[MACE-MPA-0 (machine-learned potential)] beta-molybdenum diboride, (11-20) facet, 6.0 Å film: surface energy σ = 2.91 J m⁻²
[PBE] trigonal Ge2SeSnTe2 (P3m1, trigonal), (11-20) facet, 4.2 Å film: surface energy σ = 0.17 J m⁻²
[PBEsol] hexagonal Al3Th (P6_3/mmc, hexagonal), neutral C interstitial (C_i), 24-atom cell, Th-rich: formation energy E_f = 0.89 eV
[PW91] hexagonal tungsten monophosphide (P-6m2, hexagonal), (11-20) facet, 6.4 Å film: work function Φ = 4.64 eV
[MACE-MPA-0+D3(BJ) (machine-learned potential)] tetragonal ordered Hf0.75Zr0.25O2 (I-42m, tetragonal), neutral O vacancy (VO) (next to 1 Hf and 1 Zr), 24-atom cell, from the pure elements: formation energy E_f = 5.93 eV
[r2SCAN] trigonal C3Ta2Zr (P-3m1, trigonal), (10-10) facet, 11.0 Å film: avg. NN distance rNN = 2.114 angstrom, separation of the film's two opposite outermost atomic planes = 9.845 angstrom, min. internuclear distance = 1.976 angstrom
[CHGNet 0.3.0 (machine-learned potential)] tetragonal CdS3Zn2 (I-4m2, tetragonal): mean atomic volume = 22.1 A^3/atom
[WC] rock-salt LuS (Fm-3m), (110) surface, 9.4 Å film: surface energy σ = 1.35 J m⁻²
[PBEsol] layered alpha-lithium metaaluminate, Cd on the Al site (CdAl), under +1% of biaxial strain in the (0001) plane ({111} on the underlying cubic axes), 7.69% Cd: a-axis length = 2.831 angstrom, c-axis lattice parameter = 14.29 angstrom, mean distance between the dopant and its 6 nearest neighbours = 2.147 angstrom, relative change in volume per atom = 0.952 %
[PBE+D3(BJ)] trigonal bismuth monotelluride (P-3m1, trigonal), neutral Bi vacancy (VBi) (site 1 of 3), 36-atom cell (remark: doubtful: the moment doesn't fit the electron count, so bands are partly filled on this k-mesh): M_tot per cell = 1.429 μB, maximum atom-resolved spin moment = 0.150 μB
[PBE+D3(BJ)] rhombohedral AsFMo (R3m, rhombohedral): minimum optical phonon frequency ω_min at the Γ point (imaginary modes negative) = 185.1 cm-1
[PBEsol+D3] LiI (Fm-3m), (110) surface, 12.8 Å film: surface energy σ = 0.44 J m⁻²
[rev-vdW-DF2] trigonal AgP2S6Sc (P-31c, trigonal), atomically thin sheet, 2 layers (remark: doubtful): orientationally averaged effective hole mass (harmonic average) = 2.329 mₑ
[r2SCAN] TiGe3Si2N8 (Pm), C substituting for N (site 2 of 8), 1 in 24 (remark: doubtful: it includes the strain energy of another functional's geometry): ΔE_sub = 3.35 eV
[PBE] monoclinic Cu4Ni (C2/m, monoclinic), (001) facet, 10.9 Å film: electronic density of states near the Fermi level (within about 0.2 eV) = 0.498 states/eV per atom
[PET-OMat-S (machine-learned potential)] tetragonal AlCu (P4/mmm, tetragonal) (remark: doubtful: the cell and its end members may not have kept one structure): mixing energy relative to Al and Cu in the Fm-3m structure = -169.3 meV atom⁻¹